Computed values

crystal, space group, theory, result, lab value
yttrium oxytungstate (Y2WO6), "P321, no. 150", r2SCAN, density 6.33 g/cm³; cohesive energy 6.99 eV/atom, Y2WO6 (P21/m): density 6630 kg/m³
AsTe3, R-3, r2SCAN+rVV10, density 6.59 g/cm³; energy above competing phases 142 meV/atom; cohesive energy 2.51 eV/atom; states at Fermi level 0.58 per eV per atom, -
Sc2C, P-3m1, r2SCAN, density 3.13 g/cm³; energy above competing phases 26 meV/atom; cohesive energy 5.78 eV/atom; states at Fermi level 0.45 per eV per atom, -
tantalum triselenide (TaSe3), "P21/m, no. 11", r2SCAN+D4, density 7.92 g/cm³; energy above competing phases 12 meV/atom; states at Fermi level 0.15 per eV per atom, -
Na3SbO, Cmc21, r2SCAN+rVV10, density 3.26 g/cm³; cohesive energy 2.88 eV/atom, -
Ba5PtAuAl18, "P4/nmm, no. 129", r2SCAN, density 4.49 g/cm³; energy above competing phases 22 meV/atom; cohesive energy 3.76 eV/atom; states at Fermi level 0.33 per eV per atom, -
KBaRhMoO6, "F-43m, no. 216", r2SCAN, density 6.27 g/cm³; energy above competing phases 80 meV/atom; cohesive energy 5.21 eV/atom, -
ScPd4Cd3, "I4/mmm, no. 139", r2SCAN, density 9.88 g/cm³; energy above competing phases -7 meV/atom; cohesive energy 3.57 eV/atom; states at Fermi level 0.28 per eV per atom, -